Simulation summary

gamma-S3O9 (Pna21), (001) surface by r2SCAN+rVV10 -> surface energy per unit area 0.1 J m-2